compound  space group  system  method  work function φ [eV]
intermetallic YHfCu4  P4/mmm  (1 1 0) facet, 9.4 Å film  AM05  3.2